GGA-PBE predicts that orthorhombic LiGaSSe in I2_12_12_1, no. 24 has a reciprocal of the direction-averaged inverse hole effective mass of 0.515 m0, an arithmetic mean of the Voigt and Reuss shear moduli of 19.68 GPa, a Hill Young's modulus E_H of 50.78 GPa, a polycrystalline Poisson's ratio ν (Hill average) of 0.290 and a polycrystalline P-wave velocity of 4.377 km/s.
r²SCAN gives monoclinic Mg2SSe in Cm, no. 8 a reciprocal of the direction-averaged inverse hole effective mass of 0.777 m0.